HSE06 run on BaLiAsP6 (P-1, No. 2) finished: computed VBM–CBM gap = 2.26 eV
PBE run on Bi2Pt9La7 (Cmmm, No. 65) finished: calculated density = 11.71 g/cm³, energy above the lowest-energy combination of other phases = 30 meV per atom, atomisation energy per atom = 5.76 eV/atom, N(E_F) = 0.52 per eV per atom
r2SCAN+U+rVV10 run on Mn2Fr3F9 (C2, No. 5) (remark: the magnetic order is undecided) finished: magnetic moment = 0.57 μB per atom
r2SCAN run on Ni2SnSb3As2 (P-1) finished: heat of formation = -0.13 eV/atom
r2SCAN+U run on FeFrF4 (Pmma, No. 51) finished: magnetic moment = 0.00 μB per atom
r2SCAN run on Ba2AuIrO6 (I4/m) finished: magnetic moment = 0.00 μB per atom
HSE06 run on HgLaCsTe3 (Cmcm, No. 63) finished: computed VBM–CBM gap = 1.83 eV
r2SCAN run on lutetium oxide chloride (P2_13, No. 198) finished: magnetic moment = 0.00 μB per atom